DFT results

DFT-r2SCAN run on Al₃MoHf₂ in R3̄m, #166 finished: modulus of rigidity (G) = 100 GPa, elastic modulus (E) = 245 GPa
r²SCAN+rVV10 run on IrSrF₆ in R3̄, #148 finished: volume = 15.1 Å³ per atom
r²SCAN+rVV10, against HSE06's band edges run on AlSbSi₂As₈Te₆ in R3, #146, H interstitial finished: donor level below the CBM = 0.64 eV, acceptor CTL w.r.t. VBM = 0.71 eV, energy separation between the deepest defect level and the nearest band edge = 0.64 eV, H⁺ interstitial formation energy at the valence band edge = 0.85 eV
DFT-r2SCAN run on (0 0 1) Th₂Ge₂AsTe surface in P4/nmm, #129 (remark: on (001), next to Te and Th) finished: dissociative adsorption barrier of gas-phase H₂ (r2SCAN) = 2.11 eV, E_TS for H₂ dissociation in r2SCAN = 2.11 eV
DFT-r2SCAN run on (1 0 0) RuSn₂Sr₄O₁₀ surface in P2₁/c, #14 finished: r2SCAN energy change on adsorption of H₂O without dissociation = -1.06 eV
DFT-r2SCAN run on (0 1 1) VPaO₅ surface in P2₁/c, #14 finished: surface energy = 0.72 J/m²
DFT-r2SCAN run on Zr₄Si₄As₂SeS in Amm2, #38 finished: Wulff shape elongation = 1.11, Wulff shape flatness = 2.63, Wulff area fraction of the main facet family = 53 %, weighted surface energy of the Wulff shape = 0.65 J/m², E_form (5 nm NP) = -0.826 eV atom⁻¹, sphericity of the equilibrium crystal shape = 0.78
DFT-HSE06 run on HfNH in Pnma, #62 finished: calculated min. direct gap = 3.08 eV
DFT-r2SCAN run on zinc-blende CdS finished: calculated density = 4.72 g/cm^3, E_hull (compound itself excluded from the hull) = -414 meV per atom, cohesive energy = 2.82 eV atom⁻¹ [expt.: density 4.82 g/cm³ (cubic); CdS (P63mc): cohesive energy 538 kJ/mol (heats of formation)]
PET-OMat corrected by r²SCAN+U, by classical dynamics run on Cr₁₀BaO₁₅ in Cmce, #64 (remark: an upper limit) finished: log₁₀ of the oxygen self-diffusion coefficient (or its upper limit) from molecular dynamics with a DFT-corrected interatomic potential at 1200 K with 2% of O sites vacant = -8.46 cm²/s, log O-ion conductivity (or upper bound) at 1200 K with 2% O vacancies = -2.95 log₁₀ of S/cm
r²SCAN+rVV10 run on SnCa₂S₄ in Cmmm, #65 finished: volume = 24.9 Å³ per atom
DFT-HSE06 run on Mo₂SnK₂O₈ in P1, #1 finished: calculated VBM–CBM gap = 4.23 eV